First-principles data

ScIn3Se6 (space group I41/amd)
functional: r2SCAN+rVV10
density: 5.36 g/cm³
energy above competing phases: 24 meV/atom
cohesive energy: 3.81 eV/atom

CoInO2(TeO3) (space group P21/c)
functional: r2SCAN+U+rVV10
density: 6.45 g/cm³
energy above competing phases: 128 meV/atom

YBi2SbTe6 (space group F222)
functional: r2SCAN+rVV10
density: 6.48 g/cm³
cohesive energy: 3.27 eV/atom

CoSb$_{2}$TiZn (space group Pm, monoclinic)
functional: r2SCAN+rVV10
density: 6.93 g/cm³
energy above competing phases: 46 meV/atom
cohesive energy: 3.81 eV/atom
states at Fermi level: 0.08 per eV per atom

N$_{4}$Si$_{2}$Ti (space group I$\bar{4}$2d, tetragonal)
functional: r2SCAN meta-GGA
density: 3.63 g/cm³
energy above competing phases: 194 meV/atom
cohesive energy: 5.97 eV/atom

P$_{2}$PtTi$_{3}$ (space group Pmn2$_{1}$, orthorhombic)
functional: r2SCAN+rVV10
density: 7.65 g/cm³
energy above competing phases: 97 meV/atom
cohesive energy: 5.80 eV/atom
states at Fermi level: 0.62 per eV per atom

N$_{2}$O$_{7}$W (space group P2$_{1}$, monoclinic)
functional: r2SCAN+rVV10
density: 4.41 g/cm³
energy above competing phases: 94 meV/atom
cohesive energy: 4.77 eV/atom

YGe3N5 (space group Pna21)
functional: r2SCAN meta-GGA
density: 5.48 g/cm³
energy above competing phases: 233 meV/atom
cohesive energy: 4.74 eV/atom